Simulation summary

With PBEsol, we obtain for randomly distributed substitutional Si on Al sites in AlNi (Pm$\bar{3}$m, cubic) (11.8 defects per 100 lattice sites, i.e. 24% of the Al sublattice) a minimum interatomic distance r$_{min}$ for Si-Si pairs of 2.85 angstrom, a smallest separation between any silicon atom and its nearest aluminum neighbour of 2.74 angstrom, a smallest separation between any silicon atom and its nearest nickel neighbour of 2.33 angstrom, a minimum interatomic distance r$_{min}$ for Al-Al pairs of 2.74 angstrom, a smallest separation between any aluminum atom and its nearest nickel neighbour of 2.41 angstrom and a minimum interatomic distance r$_{min}$ for Ni-Ni pairs of 2.57 angstrom.